Calculated properties

| Compound | Symmetry | System | Theory | Result |
|---|---|---|---|---|
| V2WGe6 | C222 | - | PET-OMAD-S (machine-learned potential) | arithmetic mean of the Voigt and Reuss shear moduli 107.8 GPa; Young's modulus E in the Hill approximation 263.2 GPa |
| CuAl<sub>3</sub>(010) | #166 | 5.6 Å slab | EAM (force field) | surface energy σ 1.2 J/m^2 |
| LiAg | #123 | - | DFT-LDA | computed electronic band gap 0.0 eV |
| MgPb<sub>4</sub>SnSe<sub>2</sub>S<sub>4</sub> | #6 | - | GLLB-SC | direction-averaged hole mass m<sub>h</sub> (harmonic mean) 0.155 m_e |